Simulation summary

Measurements on Sr(N3)2 (Fddd) find a density of 2.73 g/cm³. At the r²SCAN level, Sr(N3)2 (Fddd) shows a density of 2.73 g/cm³, an energy above competing phases of 53 meV/atom and a cohesive energy of 4.59 eV/atom.

At the HSE level, MgTeO₄ (P2/c) shows a computed band gap of 3.65 eV.

According to r²SCAN, V₃Mo₂Ru (Cmmm) has a net moment of 0.00 μB per atom.

At the r2SCAN+rVV10 level, InNbS₂ (P-6m2) shows a net moment of 0.00 μB per atom.

According to r²SCAN, Pt₂NiGe (Fmmm) has an energy of formation of -0.32 eV per atom.

At the r²SCAN level, ScPdSi (Pnma) shows a width of the hyperbolic range of photon energy of 0.00 eV, a chroma C* of 4, a lightness L* of 75, a redness a* of 1, a yellowness b* of 4 and a least plasma energy over polarisations of 2.42 eV.

At the r²SCAN level, BaPdGa₆ (P4/mmm) shows a shear modulus of 34 GPa and a Young's modulus of 87 GPa.

According to r2SCAN+rVV10, Sr₄PtO₆ (R-3c) has a shear modulus of 58 GPa and a Young's modulus of 147 GPa.

In the lab, Ga2S3 (γ, F-43m) shows a static permittivity of 7.5 (298 K, infrared reflectivity). According to r2SCANh, hexagonal Ga₂S₃ has a static permittivity of 9.0.

At the r²SCAN level, Ca₃MoO₆ (Cmc2₁) shows a shear modulus of 27 GPa and a Young's modulus of 70 GPa.

At the r²SCAN level, V₁₂CrSi₃(114) (Pmmm) shows a surface energy of 2.60 J/m².

At the r²SCAN level, B2 CoBe shows an energy of formation of -0.17 eV per atom.